DFT results

fivefold-coordinated site on ScF$_3$(100), reaction Sc(OCH3)2* + F* → Sc vacancy + ScF(OCH3)2(g) at a top Sc atom (originally bonded to 5 F), lateral cell area of 1.62 nm² / rev-vdW-DF2//r2SCAN+rVV10 (remark: not checked against measurements; the vacancy's form may be peculiar to r2SCAN+rVV10) / desorption energy of the etching product: 5.14 eV
S at the asymmetric 82° grain boundary (-1 3 -2)/(-1 0 1) in C54 TiSi2, lowest arrangement found, 4.97 solute atoms per nm², with a the shortest axis and c the longest / r2SCAN + Landauer transport (remark: this method missed its lab check on pure metals' clean boundaries; the solute changed the boundary's structure; a lower structure may exist) / solute-induced increase in specific grain boundary resistance: 0.53 fΩ m² / RA product: 2.54 fΩ m² / R̄ (incident from ($\bar{1}$ 3 $\bar{2}$) grain): 61.3 % / R̄ (incident from ($\bar{1}$ 0 1) grain): 62.3 % / Landauer conductance per unit area: 0.2434 ×10¹⁵ S/m²
α-GaN, Re on the Ga site, spin-polarized, total moment 1 μB at charge state +1 and 0 μB at charge state 0 / HSE06 (remark: such barriers missed their lab check, and real ones can be far lower) / electron capture barrier E$_b$ (classical, CCD, initial charge state q = +1): 0.01 eV / E$_b$ (Marcus), electron capture, q = +1: 0.01 eV
the gas-phase reaction SiMe2(NMe2)2 → SiMe(NMe2)2 + Me / a collision-limit estimate on r2SCAN-D4//PBE0-D3(BJ) (remark: not checked against measurements) / upper limit of log10 k∞ (k∞ in s⁻¹) at 200 °C: -19.7 / upper limit of log10 k∞ (k∞ in s⁻¹) at 300 °C: -12.9 / upper limit of log10 k∞ (k∞ in s⁻¹) at 400 °C: -8.2
monoclinic ZrO$_2$, Ti on the Zr site, charge -2, spin 1, about C1 symmetry, nucleus: Zr with 7 O at 1.98 to 2.32 Å, 3.93 Å from the atom with the most spin / HSE06 / spin density integrated over the atom's Voronoi cell: 0.018 electrons / PAW-sphere s spin population of the atom: 0.002 electrons / N$_d$↑ − N$_d$↓ in the atom's PAW sphere: 0.014 electrons
(111) face of Si with one Si–H bond per top-layer atom, ordered monolayer of the alkene C4H8 (Si-H* + R-CH=CH2 → Si-CH2CH2R*, R = ethyl), 3.91 × 10¹⁴ molecules/cm², 2 per cell / rev-vdW-DF2 / mean number of adsorbate–substrate bonds: 1 per molecule / average C–Si bond length (molecule–surface): 1.92 angstrom
the reaction HMe-amd* → Me-amd* + H* on Al/Rh-terminated RhAl(110), HMe-amd: N,N'-dimethylacetamidine, Me-amd: N,N'-dimethylacetamidinate / optB88-vdW//rev-vdW-DF2 (remark: not checked against measurements) / reaction energy E$_{rxn}$, non-interacting separate adsorbates: -0.47 eV
tetragonal P42/nmc phase of Hf$_{0.5}$Zr$_{0.5}$O$_2$ with La (6.25% of cation sites) and Ga (6.25% of cation sites), charge-balanced by vacancies on 3.12% of the O sublattice, cell and ions relaxed to zero stress, single Hf$_{14}$Zr$_{14}$La$_2$Ga$_2$O$_{62}$ SQS cell / HSE06 (remark: not checked against measurements; the tetragonal cell is distorted, and is tetragonal only on average) / shortest pseudocubic lattice parameter: 5.098 angstrom / intermediate pseudo-cubic cell parameter: 5.134 angstrom / max(a$_{pc}$, b$_{pc}$, c$_{pc}$): 5.176 angstrom